{"compound": "hafnium oxide", "space_group": "Pca2_1, no. 29", "system": "Ti-for-Hf substitution neighboring interstitial H (Ti_Hf–H_i), charge -3, C1 symmetry, local vibrational mode: the 2nd highest of 3", "method": "PBEsol at r2SCAN's lattice", "harmonic wavenumber [cm-1]": 1357}
{"compound": "Ru(0001) with no preadsorbed species", "system": "band of the bend of CH bonded to two C and Ru (mixed with the bend of CH bonded to two C; skeletal bend at CH bonded to two C and Ru; the 5th highest in wavenumber of 6 such; 2 modes per cell) at the reacting site before the step C5H5* + H* → CpH (earlier: CpH dissociates at a bond to H), A_cell = 1.0 nm²", "method": "r2SCAN+rVV10", "remark": "such values missed their lab check in r2SCAN+rVV10", "harmonic wavenumber (intensity-weighted mean) [cm-1]": 783}
{"compound": "β-Si3N4(0001) with surface densities of 6.0 nm⁻² for NH2 and 6.0 nm⁻² for NH", "system": "band of the antisymmetric N-H stretch of NH2 bonded to Si (one mode per cell) at the reacting site after the step N-H* + Hf(NEtMe)4 → N-Hf(NEtMe)3* + HNEtMe, A_cell = 1.5 nm²", "method": "rev-vdW-DF2", "remark": "such values missed their lab check in r2SCAN+rVV10; the product may have lower forms", "harmonic wavenumber [cm-1]": 3459}
{"compound": "hydroxylated (0001) surface of wurtzite ZnO with 5.6 bridging OH groups per nm²", "system": "band of the Zn-O stretch of O bonded to Mo and Zn (2 modes per cell) at the reacting site after the step O-H* + MoO2Cl2 → O-MoO2Cl* + HCl, A_cell = 1.1 nm²", "method": "rev-vdW-DF2", "remark": "such values missed their lab check in r2SCAN+rVV10; the slab has an unscreened polarization field; the product may have lower forms", "harmonic wavenumber (intensity-weighted mean) [cm-1]": 404}